When Ba6AlGa3Ge2Si2 [P1] is calculated with MACE-MPA-0 (machine-learned potential), the mixing enthalpy with respect to C2/c Ba3Al2GeSi and C2/c Ba3Ga2GeSi is -0.708 meV per atom.